According to PET-OMat-S (machine-learned potential), monoclinic Br2Cl4KMgSb (C2) has a volume of 32.6 Å^3/atom.
At the hybrid DFT (HSE06) level, CoAuCu2In8 (I4/mmm) shows a K_0 of 73 GPa.
At the MACE-MPA-0 (machine-learned potential) level, Ba2TiO2S2 (P21/m) shows a volume of 24.4 Å^3/atom.
At the HSE06+D3(BJ) level, trigonal HfPtS6Sn (P3m1) (remark: doubtful: it includes the strain energy of another functional's geometry) shows a ΔH_f of -0.98 eV atom⁻¹.
At the M06-SX level, AuNCO (Cmcm) (at 8 GPa) shows a calculated E_g^dir of 1.949 eV.
At the HSE12 level, orthorhombic ordered Sn0.25Ge0.125Si0.625 (Ima2) shows a calculated band-gap energy of 0.88 eV.
According to DFT-PBEsol, orthorhombic KNaO6Ta2 (Amm2) (at 10 GPa) has an a of 7.821 Å, a lattice constant b of 5.532 Å, a lattice parameter c of 5.532 Å, a calculated density of 7.215 g cm⁻³, an avg. NN distance r_NN of 2.111 Å and a minimum first-shell distance around O of 1.939 Å.
According to DFT-PBEsol, rhombohedral Mn3NiS6 (R-3) has a ΔH_f of -0.62 eV atom⁻¹.